First-principles data

PET-MAD-S 1.6 (machine-learned potential) gives Cu$_{2}$GeSTe$_{2}$ (Imm2, #44) a K$_{0}$ of 59 GPa. DFT-r2SCAN predicts that LaY3Cu4S4Te4 (P1) has a K$_{0}$ of 67 GPa. DFT-PBEsol predicts that MoTa$_{3}$AsP$_{3}$ (Amm2, #38) has a K$_{0}$ of 211 GPa. PET-OMat-S (machine-learned potential) predicts that ordered Hf$_{0.375}$Ti$_{0.625}$Si (Pm, #6) has a K$_{0}$ of 147 GPa. rVV10 gives PtTeS4 (P-1) a K$_{0}$ of 39 GPa. SevenNet-0 (machine-learned potential) predicts that InAl$_{2}$YN$_{4}$ (C2/m, #12) has a K$_{0}$ of 192 GPa. PET-MAD-S 1.6 (machine-learned potential) gives MgGaAlSe2TeS (P1) a K$_{0}$ of 37 GPa. SevenNet-0 (machine-learned potential) predicts that PdRh$_{2}$Si$_{2}$ (P4/mbm, #127) has a K$_{0}$ of 207 GPa. DFT-PBEsol gives PdPtCoV (I$\bar{4}$m2, #119) (remark: doubtful) a K$_{0}$ of 232 GPa. DFT-PBEsol predicts that CuAgBa$_{2}$O$_{4}$ (P4/mmm, #123) has a K$_{0}$ of 104 GPa. DFT-r2SCAN gives Ru$_{2}$NaKO$_{6}$ (C2/c, #15) (remark: not the ground state) a K$_{0}$ of 22 GPa. r²SCAN+D3(BJ) predicts that SiGeBi2Te6 (P31m) has a K$_{0}$ of 23 GPa. SevenNet-l3i5 (machine-learned potential) gives Ti2Cr2AlC3 (P63/mmc) a K$_{0}$ of 189 GPa. DFT-r2SCAN gives ZnHg$_{2}$BeSeTe$_{3}$ (Pm, #6) a K$_{0}$ of 48 GPa. DFT-PBEsol predicts that AuAgLa$_{3}$ (Cmcm, #63) has a K$_{0}$ of 47 GPa. PET-OMat-S (machine-learned potential) predicts that Mo3Ni (Pm-3n) has a K$_{0}$ of 238 GPa. MACE-MPA-0 (machine-learned potential) predicts that MnCo2Ni12 (C2/m) has a K$_{0}$ of 200 GPa. DFT-r2SCAN gives NiTi$_{4}$Ge$_{3}$ (I4/mcm, #140) (remark: doubtful) a K$_{0}$ of 143 GPa. rev-vdW-DF2 predicts that AsSeCl (P3m1, #156) has a K$_{0}$ of 31 GPa. PET-OMat-S (machine-learned potential) gives Al$_{2}$Cr$_{3}$WC$_{2}$ (P3m1, #156) a K$_{0}$ of 177 GPa. DFT-PBEsol gives AlFe$_{5}$Mn$_{2}$ (I4/mmm, #139) a K$_{0}$ of 212 GPa. DFT (LDA) gives Sr2SnPbH12 (R-3) a K$_{0}$ of 32 GPa. PET-OMat-S (machine-learned potential) gives AgZr$_{5}$ (P4/mmm, #123) a K$_{0}$ of 90 GPa. PET-MAD-S 1.6 (machine-learned potential) gives Ga$_{3}$AlAu$_{2}$Cu$_{2}$Ta$_{16}$ (I422, #97) a K$_{0}$ of 194 GPa. DFT-PBEsol predicts that La$_{2}$MgN$_{2}$ (I4/mmm, #139) has a K$_{0}$ of 93 GPa. PET-OMat-S (machine-learned potential) predicts that Ca2AlSi (Amm2) has a K$_{0}$ of 43 GPa. MACE-MPA-0 (machine-learned potential) predicts that Mn$_{4}$Sc$_{4}$SiGe$_{3}$ (Pm, #6) (remark: not the ground state) has a K$_{0}$ of 88 GPa. MACE-MPA-0 (machine-learned potential) gives SnInCu (P4/nmm, #129) a K$_{0}$ of 56 GPa. PET-OMat-S (machine-learned potential) gives Mn$_{3}$Ta$_{2}$Si (P6$_{3}$/mmc, #194) a K$_{0}$ of 201 GPa. PET-OMat-S (machine-learned potential) predicts that Au$_{3}$Co$_{2}$Hf$_{3}$ (P$\bar{6}$2m, #189) has a K$_{0}$ of 151 GPa. r²SCAN+D3(BJ) gives Mg$_{2}$SeCl$_{2}$ (P$\bar{3}$m1, #164) a K$_{0}$ of 33 GPa. DFT-PBEsol predicts that CsAlTe2 (C2/c) has a K$_{0}$ of 12 GPa.